Computed values

ScTi3 (Pmmn) by HISS => computed band gap 0.00 eV
(001) InPoRb surface (Cmcm), 11.0 Å film by PBEsol => computed band gap 0.55 eV
(110) AlCoNbNi surface (F4̄3m), 6.3 Å film by HSE06 => total magnetic moment per atom 0.44 μB per atom
Ca2MgAg3 (P-3m1) by HSE06 => density of states within about 0.4 eV of the Fermi energy 0.426 states/eV per atom
Mg₂Pd₃Zn₄ (C2/m) by HSE06 => density of states within about 0.2 eV of the Fermi energy 0.225 states/eV per atom
(101̄0) Al₃Ni₂Pt surface (P3̄m1), 10.8 Å film by HSE06 => computed band gap 0.00 eV
In₅Pt₄Rh₂Sn₃ (Pm) by r2SCAN+rVV10 (remark: doubtful: it includes the strain energy of another functional's geometry) => alloy formation enthalpy from the R3̄m parent compounds RhPt₂Sn₄ and RhPt₂In₄ -2.089 meV atom⁻¹
AuLa₂Ni₄Sb₃ (P4̄m2) by PBEsol => density of states within about 0.4 eV of the Fermi energy 0.602 states/eV per atom
(101̄0) Pd₆ScSn₂ surface (P6̄2m), 6.5 Å film by SCAN+rVV10 => E_vac − EF 4.71 eV
TaSbO5 (Pmc21) by PBEsol (remark: doubtful: a reported test of magnetic order or of stability may not show what is said of it) => volume 13.8 Å3/atom
Na2HgF4 (C2/m), (001) surface, 15.3 Å film by HSE06 => surface energy per unit area 0.25 J/m2
ordered CsRbAgP₀.₅As₀.₅ (Pm) by PBEsol (remark: doubtful) => electron effective mass 0.41 m_0
(001) Ga₃Mg₂Pd₂ surface (C2/m), 18.6 Å film by WC => density of states within about 0.2 eV of the Fermi energy 0.336 states/eV per atom
InNbV₄ (F4̄3m), neutral niobium-site vacancy, 24-atom cell by HISS => density of states within about 0.4 eV of the Fermi energy 0.680 states/eV per atom
BaMgAg2In (I-4m2), (100) surface, 9.0 Å film by PBEsol => E_vac − EF 3.31 eV
BaMgS2O8 (R-3) by LDA => hole eff. mass (directional harmonic avg.) 2.625 m_0
(110) AsPRh surface (P2₁/c), 8.0 Å film by SCAN+rVV10 => E_vac − EF 4.77 eV
ordered RuAl₁.₅Ga₀.₅ (C2) by HSE03 (remark: doubtful: it includes the strain energy of another functional's geometry) => alloy formation enthalpy from the Fddd parent compounds RuAl₂ and RuGa₂ -6.080 meV atom⁻¹
(101̄0) Ga₃IrY₂ surface (P6₃/mmc), 14.1 Å film by mBEEF => density of states within about 0.2 eV of the Fermi energy 0.443 states/eV per atom
ordered In₀.₅Ga₀.₅Se (Pmma) by rVV10 => bulk modulus B0 29 GPa
CdHg2ZnS4 (P3m1), (11-20) surface, 8.1 Å film by HSE06 => computed smallest direct gap 2.224 eV
(101̄0) Co₂Ga₂Ge surface (P3̄m1), 13.7 Å film by PBEsol => surface energy per unit area 1.99 J/m2
ZrPtZn2 (F-43m), (110) surface, 6.7 Å film by r²SCAN => E_vac − EF 4.08 eV
Y2ZrPd9 (P4/mmm), neutral Pd vacancy (site 2 of 4), 24-atom cell, from the pure elements by PET-OMAD-S (machine-learned potential) => E_form 1.59 eV
RuSnPb (Ima2) by HSE06 => computed band gap 0.00 eV
PbBi2Te3Se (Pm) by r2SCAN+rVV10 => alloy formation enthalpy from the R3̄m parent compounds PbBi₂Te₄ and PbBi₂Se₄ 8.894 meV atom⁻¹
(110) Bi₂MgSr₂ surface (Cmc2₁), 4.7 Å film by HISS => IP 4.11 eV
AgCu₃Hg₂Se₄Si₂Te₄ (C2) by r²SCAN => formation enthalpy -0.20 eV per atom
(0001) Cr₃N₂ surface (R3̄c), 4.7 Å film by PBEsol => surface energy per unit area 2.19 J/m2
Sr2AgZn (P4/mmm), (110) surface, 10.9 Å film by LDA => surface energy per unit area 0.83 J/m2
Cu₂GeMgTe₄ (I4̄2m), lead incorporated on the copper sublattice, 1 in 10 by PBEsol (remark: doubtful) => ΔE_sub 0.73 eV
(110) chalcopyrite As₂BeGe surface, 7.6 Å film by TASK => CBM depth below vacuum 4.46 eV